Simulation summary

monoclinic zirconium(IV) oxide [No. 14], tantalum-aluminum pair (TaZr–AlZr), charge -1, spin 1/2, about C1 symmetry, nucleus: Zr with 7 O at 2.06 to 2.34 Å, 3.24 Å from the atom with the most spin by HSE06 hybrid DFT (remark: hardly checked against measurements for such a metal; the isotropic part lacks core polarization) -> axial ⁹¹Zr hyperfine coupling b (A∥ = a + 2b) 2.08 MHz